DFT results

Zr3Y (P-6m2, no. 187) was studied in HISS+SOC, where its theoretical band gap equals 0.0 eV.
Within r2SCAN meta-GGA, MoSe3 (P21/c) is found to have a theoretical band gap of 0.0 eV.
Within DFT (PBEsol), Zn2MgSbS4 (I-42m, no. 121) is found to have a theoretical band gap of 0.0 eV.
ZnCd5SSe5 (R3, no. 146) was studied in r2SCAN0, where its theoretical band gap equals 2.8 eV.